DFT results

| Compound | Space group | System | Theory | Remark | Result |
|---|---|---|---|---|---|
| Al$_{2}$SSe$_{2}$ | No. 44 | - | PET-OMAD-S (machine-learned potential) | without LO-TO splitting | highest optical phonon frequency at Γ 477 1/cm |
| B$_{2}$NP | No. 31 | under uniaxial strain of -2.25% in the [010] direction | HSE06 | - | theoretical direct band gap 1.727 eV |
| Hf2CN4 | P-3m1 | - | PET-OMAD-S (machine-learned potential) | - | formation energy per atom -1.24 eV per atom |
| GaLaNiPt | No. 160 | - | SevenNet-0 (machine-learned potential) | - | formation energy per atom -0.79 eV per atom |
| HfNi$_{2}$Si$_{2}$ | No. 139 | - | r2SCAN | - | elastic constant C$_{33}$ 298.8 GPa; elastic constant C$_{44}$ 103.7 GPa; polycrystalline Poisson's ratio ν (Hill average) 0.305; aggregate compressional wave velocity V$_{P}$ 5.899 km s⁻¹; transverse elastic wave velocity in the polycrystal 3.126 km s⁻¹; elastic-constant Debye temperature T$_{D}$ 438.9 K |
| GaHf$_{2}$O | No. 160 | at the lattice parameters of Ti$_{2}$GaO | vdW-DF3-opt1 | - | density of electronic states g(E) within roughly 0.2 eV on either side of the Fermi level 0.840 states/eV per atom; Fermi-surface average of v$_{F}$ 2.394 10⁵ m/s |
| K2YBiSeS3 | Pm | - | r2SCAN | - | average distance d$_{avg}$ from S to the 6 nearest atoms 3.020 Å; average distance d$_{avg}$ from Se to the 6 nearest atoms 3.068 Å |
| AsKSr | No. 216 | - | SevenNet-l3i5 (machine-learned potential) | - | cell volume per atom 37.2 Å³ per atom |
| Cl$_{6}$KRbSn | No. 156 | - | PBEsol | - | CBM effective mass 0.59 m_e |
| Ag2HgZrTe4 | I-42m | - | PET-OMat-S (machine-learned potential) | - | G$_{VRH}$ 6.50 GPa; isotropic Young's modulus in the Voigt–Reuss–Hill (VRH) scheme 18.41 GPa; elastic constant C$_{11}$ 40.76 GPa; elastic constant C$_{12}$ 35.89 GPa; elastic constant C$_{13}$ 33.92 GPa; elastic constant C$_{33}$ 45.76 GPa |
| Ta$_{2}$TiW$_{3}$ | No. 35 | - | optB88-vdW | - | density of electronic states g(E) within roughly 0.2 eV on either side of the Fermi level 1.013 states/eV per atom |
| Pd$_{3}$PtSi$_{4}$Ti$_{2}$Zr$_{2}$ | No. 42 | - | r2SCAN+D3(BJ) | - | cell volume per atom 17.5 Å³ per atom |
| Br$_{3}$Si | No. 148 | under 3 GPa pressure | HSE06+D3 | - | lowest Γ-point phonon frequency excluding acoustic modes (imaginary reported as negative) 36.85 1/cm |
| CaIrLaRuSn$_{2}$ | No. 25 | - | PBEsol+DMFT | - | largest persistent d-electron local moment in the paramagnet 0.067 μB; largest instantaneous d-shell magnetic moment 1.450 μB; mass enhancement m*/m 1.040 |
| Rb2PtF4Cl2 | I4/mmm | on the lattice of Cs2PtF4Cl2 | r2SCAN | without LO-TO splitting | highest optical phonon frequency at Γ 559 1/cm |
| CsRb2As | Fm-3m | - | PET-OMAD-S (machine-learned potential) | - | bulk elastic modulus 14 GPa |
| Cd$_{3}$MgSe$_{4}$ | No. 160 | - | PBEsol | - | lowest Γ-point phonon frequency excluding acoustic modes (imaginary reported as negative) 27.56 1/cm; average lattice thermal conductivity at 300 K 5.728 W/(m K); in-plane (⊥ c) lattice thermal conductivity at 300 K 6.389 W/(m K); directionally averaged lattice thermal conductivity at 300 K without isotope scattering 5.865 W/(m K) |
| GaH$_{5}$K$_{2}$ | No. 123 | - | PET-MAD-S 1.6+D3(BJ) (machine-learned potential) | - | cell volume per atom 15.1 Å³ per atom |
| RbTe | Pbam | - | HSE06 | - | theoretical direct band gap 1.721 eV |
| AlLiO$_{4}$Zn$_{2}$ | No. 121 | - | PBEsol | - | low-frequency dielectric constant 7.6 |
| B$_{2}$Cu$_{2}$SSe$_{3}$ | No. 5 | - | r2SCAN+D3(BJ) | - | hole eff. mass (directional harmonic avg.) 0.389 m_e |
| As$_{2}$Cd | No. 98 | under uniaxial strain of -0.8% in the [110] direction | r2SCAN | - | lowest Γ-point phonon frequency excluding acoustic modes (imaginary reported as negative) 51.15 1/cm; average lattice thermal conductivity at 300 K 3.554 W/(m K); in-plane (⊥ c) lattice thermal conductivity at 300 K 2.724 W/(m K); c-axis component of the lattice thermal conductivity tensor at 300 K 5.215 W/(m K); directionally averaged lattice thermal conductivity at 300 K without isotope scattering 3.579 W/(m K) |
| NaSbSe$_{2}$ | No. 166 | at the lattice parameters of NaGdSe$_{2}$ | MACE-MPA-0 (machine-learned potential) | without LO-TO splitting | highest optical phonon frequency at Γ 192 1/cm |
| Cs3RbI4 | Cmmm | - | r2SCAN | - | formation energy per atom -1.88 eV per atom |
| Ca$_{2}$O$_{6}$RuSc | No. 225 | - | PBEsol | not the ground state; doubtful | formation energy per atom -2.45 eV per atom |
| RhRuZnZr | No. 216 | - | r2SCAN | - | formation energy per atom -0.59 eV per atom |
| ScTi5 | P-62m | - | LAK | - | density of electronic states g(E) within roughly 0.2 eV on either side of the Fermi level 0.819 states/eV per atom |
| Cu$_{3}$Rh | No. 194 | - | PBEsol | - | cell volume per atom 12.0 Å³ per atom |
| CdK$_{2}$S$_{4}$Sn | No. 121 | +1% (110) biaxial strain | BLYP | - | theoretical direct band gap 2.202 eV |
| Pt$_{4}$S$_{2}$Se$_{5}$Te | No. 156 | +0.5% (0001) biaxial strain | HSE06+D3(BJ) | doubtful: it relaxed to a cell whose proportions differ from the given one's by over 8% | cell volume per atom 19.0 Å³ per atom |
| PtTa | No. 123 | - | BEEF-vdW | - | formation energy per atom -0.59 eV per atom |
| MgPb$_{3}$Se$_{5}$Sn | No. 160 | - | HSE06 | - | CBM effective mass 0.23 m_e |